Computed values

BiSbTe₃ [Cm, No. 8], V_Bi× (site 2 of 3), vs. pure elements, 40 atoms/cell | PBE+D3(BJ) | E_form 2.04 eV
BSbO₄ [I-4, No. 82], Liᵢ×, vs. pure elements, 24 atoms/cell | r²SCAN+D4 (remark: doubtful: it includes the strain energy of another functional's geometry) | E_form -2.76 eV
hexagonal Ta₅Si₃, Nᵢ×, 32-atom supercell, Ta-rich conditions | DFT-PBE | E_form -3.27 eV
Ba₂TaZrO₆ [P4/mmm, No. 123], V_Ba×, vs. pure elements, 30 atoms/cell | SCAN (remark: doubtful: it includes the strain energy of another functional's geometry) | E_form 2.03 eV